DFT results

crystal, symmetry, system, theory, remark, result
Al3 Ru2, I4/mmm, "carbon displaced off-center from the aluminum lattice site, the 4e Al site", PBEsol + defect scattering theory, not checked against measurements, residual resistivity in the dilute limit (averaged over directions) 19.8 μΩ cm per at.%
Co1 Si2, Fm-3m, point defect Cu_Si, PBEsol + defect scattering theory, not checked against measurements, residual resistivity in the dilute limit 17.7 μΩ cm per at.%